Calculated properties

HSE06 gives Pb4SSeTe2 (I4/mmm) a ΔEf of -0.48 eV atom⁻¹.